Calculated properties

We ran r²SCAN on monoclinic Li<sub>4</sub>CaW<sub>3</sub>O<sub>12</sub> (#13) and found that its elongation of the Wulff shape is 1.05, its flatness of the Wulff polyhedron is 1.26, its percentage of total facet area from the dominant form in the equilibrium morphology is 35 %, its average surface energy γ<sub>avg</sub> of the Wulff particle is 0.52 J/m2, its ΔE<sub>f</sub> (5 nm particle) is -2.496 eV/atom and its ECS sphericity is 0.88.
We ran r²SCAN on rhombohedral Sc<sub>4</sub>Hf<sub>3</sub>Zr<sub>2</sub>C<sub>6</sub>N<sub>2</sub>HF (#160) and found that its elongation of the Wulff shape is 1, its flatness of the Wulff polyhedron is 11.19, its percentage of total facet area from the dominant form in the equilibrium morphology is 83 %, its average surface energy γ<sub>avg</sub> of the Wulff particle is 0.39 J/m2 and its ECS sphericity is 0.40.
We ran r²SCAN+U on monoclinic CaMnSi<sub>2</sub>O<sub>6</sub> (#15) and found that its elongation of the Wulff shape is 1.19, its flatness of the Wulff polyhedron is 1.16, its percentage of total facet area from the dominant form in the equilibrium morphology is 54 %, its average surface energy γ<sub>avg</sub> of the Wulff particle is 0.95 J/m2, its ΔE<sub>f</sub> (5 nm particle) is -2.948 eV/atom and its ECS sphericity is 0.88.
When rhombohedral Cs<sub>3</sub>(CO<sub>3</sub>)Cl (#167) is calculated with r²SCAN+rVV10, the elongation of the Wulff shape is 1, the flatness of the Wulff polyhedron is 2.24, the percentage of total facet area from the dominant form in the equilibrium morphology is 73 %, the average surface energy γ<sub>avg</sub> of the Wulff particle is 0.20 J/m2, the ΔE<sub>f</sub> (5 nm particle) is -1.933 eV/atom and the ECS sphericity is 0.81.
When orthorhombic dysprosium orthoferrite is calculated with r²SCAN+U, the elongation of the Wulff shape is 1.05, the flatness of the Wulff polyhedron is 1.03, the percentage of total facet area from the dominant form in the equilibrium morphology is 64 %, the average surface energy γ<sub>avg</sub> of the Wulff particle is 1.42 J/m2, the ΔE<sub>f</sub> (5 nm particle) is -2.772 eV/atom and the ECS sphericity is 0.92.
When Sc2Ir2O7 (Fd-3m) is calculated with r²SCAN, the elongation of the Wulff shape is 1, the flatness of the Wulff polyhedron is 1, the average surface energy γ<sub>avg</sub> of the Wulff particle is 1.48 J/m2 and the ΔE<sub>f</sub> (5 nm particle) is -2.050 eV/atom.
We ran r²SCAN on orthorhombic Mn<sub>2</sub>Fe<sub>2</sub>Rh<sub>5</sub>Hg<sub>3</sub> (#67) and found that its elongation of the Wulff shape is 1.01, its flatness of the Wulff polyhedron is 4.04, its percentage of total facet area from the dominant form in the equilibrium morphology is 68 %, its average surface energy γ<sub>avg</sub> of the Wulff particle is 0.73 J/m2, its ΔE<sub>f</sub> (5 nm particle) is -0.081 eV/atom and its ECS sphericity is 0.67.
When Cu6ZnO8 (Fm-3m) is calculated with r²SCAN, the elongation of the Wulff shape is 1, the flatness of the Wulff polyhedron is 1, the average surface energy γ<sub>avg</sub> of the Wulff particle is 0.75 J/m2 and the ΔE<sub>f</sub> (5 nm particle) is -0.719 eV/atom.